First-principles data

With r²SCAN-D4//ωB97X-D3(BJ), we obtain for the Sb(OH)2 + OH dissociation channel of the isolated Sb(OH)3 molecule (remark: not checked against measurements) a bond cleavage energy at 0 K of 3.75 eV.
With B2GP-PLYP-D3(BJ)//ωB97X-D3(BJ), we obtain for the unimolecular decomposition of TaOCl3(g) to TaCl3(g) and O(g) (remark: not checked against measurements; a ground state's spin is unsure) a bond cleavage energy at 0 K of 8.32 eV.
With CCSD(T)//ωB97X-D3(BJ), we obtain for the gas-phase dissociation CoF2 → CoF + F (remark: not checked against measurements; a ground state's spin is unsure) a bond cleavage energy at 0 K of 5.54 eV.
Calculations on the gas-phase dissociation SnOCl2 → SnCl2 + O with PBE0-D3(BJ)//ωB97X-D3(BJ) (remark: not checked against measurements) yield a bond cleavage energy at 0 K of 2.18 eV.
With B2GP-PLYP-D3(BJ)//ωB97X-D3(BJ), we obtain for the unimolecular decomposition of WI2(g) to WI(g) and I(g) (remark: not checked against measurements) a bond cleavage energy at 0 K of 3.35 eV.
With CCSD(T)//ωB97X-D3(BJ), we obtain for the gas-phase dissociation Ga(OMe)3 → Ga(OMe)2 + OCH3 (remark: not checked against measurements) a bond cleavage energy at 0 K of 3.89 eV.
Calculations on the gas-phase dissociation NtBu → (CH3)2CN + CH3 (parent molecule: tert-butylnitrene) with B2GP-PLYP-D3(BJ)//ωB97X-D3(BJ) (remark: not checked against measurements) yield a bond cleavage energy at 0 K of 0.69 eV.
With ωB97M-V//ωB97X-D3(BJ), we obtain for the gas-phase dissociation HfEtCl → HfEt + Cl (remark: not checked against measurements; the spin-orbit correction may lower a closed shell slightly too much) a bond cleavage energy at 0 K of 5.27 eV.
Calculations on the gas-phase dissociation Te(SiMe3)Cl → TeCl + SiMe3 with PBE0-D3(BJ)//ωB97X-D3(BJ) (remark: not checked against measurements) yield a bond cleavage energy at 0 K of 2.83 eV.
With B2GP-PLYP-D3(BJ)//ωB97X-D3(BJ), we obtain for the gas-phase dissociation ZnEt2(NHMe2) → ZnEt2 + HNMe2 (remark: not checked against measurements) a bond cleavage energy at 0 K of 0.45 eV.
With r²SCAN-D4//ωB97X-D3(BJ), we obtain for the gas-phase dissociation SiPhCl3 → SiCl3 + Ph (remark: not checked against measurements) a bond cleavage energy at 0 K of 4.01 eV.
With CCSD(T)//ωB97X-D3(BJ), we obtain for the gas-phase dissociation EtPO3H2 → CH3CHP(O)(OH)2 + H (parent molecule: ethylphosphonic acid) (remark: not checked against measurements) a bond cleavage energy at 0 K of 4.23 eV.
With ωB97M-V//ωB97X-D3(BJ), we obtain for the unimolecular decomposition of Hf(O)H2(g) to HfH2(g) and O(g) (remark: not checked against measurements; spin-contaminated) a bond cleavage energy at 0 K of 7.79 eV.
Calculations on the unimolecular decomposition of InHI(g) to InH(g) and I(g) with CCSD(T)//ωB97X-D3(BJ) (remark: not checked against measurements) yield a bond cleavage energy at 0 K of 1.50 eV.
Calculations on the gas-phase dissociation BMe2(OiPr) → BMe(OiPr) + CH3 with ωB97M-V//ωB97X-D3(BJ) (remark: not checked against measurements) yield a bond cleavage energy at 0 K of 4.43 eV.
Calculations on the gas-phase dissociation BEt → B + C2H5 with ωB97M-V//ωB97X-D3(BJ) (remark: not checked against measurements) yield a bond cleavage energy at 0 K of 3.83 eV.